DFT results

zinc blende InP (space group F4̄3m), (V_P–Si_In) defect complex, Q = +1, S = 1/2, point group ~Cs by PBEsol on HSE06 geometries → total spin population on the In atoms 0.21 electrons, total spin population on the P atoms 0.36 electrons, total spin population on the Si atoms 0.44 electrons
c-In₂O₃, Se_O, defect charge +1, electron spin 1/2, point symmetry ~C1 by r2SCAN on HSE06 geometries (remark: this charge is never the stable one) → total spin population on the In atoms 0.04 electrons, total spin population on the O atoms 0.56 electrons, total spin population on the Se atoms 0.40 electrons